DFT results

Calculations on a neutral Zn vacancy defect (site 2 of 6) in ordered ZnS0.5Se0.5 (Pm) (periodic cell with 24 atoms) with PBEsol yield a theoretical maximum gap around the Fermi energy of 1.691 eV and a theoretical highest occupied to lowest unoccupied eigenvalue gap of 0.000 eV.
Calculations on the (11-20) face of BaAgP (P63/mmc) (11.1 Å slab) with r2SCAN yield an electron affinity of 2.91 eV.